{"compound": "wurtzite GaN", "space_group": "P6_3mc", "system": "F–Ge complex (F_i–Ge_Ga), charge 0, Cs symmetry, local vibrational mode: the 2nd highest of 8 found about its light atoms", "method": "HSE06 at r²SCAN's lattice", "remark": "further local modes may be missing", "harmonic wavenumber [cm-1]": 800}
{"compound": "α-cristobalite SiO2(101) slab bearing 4.9 single silanols (≡Si-OH) per square nanometer of surface", "system": "band of the O-H stretch of OH bonded to Hf and Si (one mode per cell) at the reacting site before the step Hf-O-H* + AlMe3 → Hf-O-AlMe2* + CH4 (earlier: HfCl4 binds at O-H and loses Cl as HCl, then H2O replaces the grafted group's Cl with OH, releasing HCl (three times)), A_cell = 1.6 nm²", "method": "rev-vdW-DF2", "remark": "such values missed their lab check in r2SCAN+rVV10", "harmonic wavenumber [cm-1]": 3574}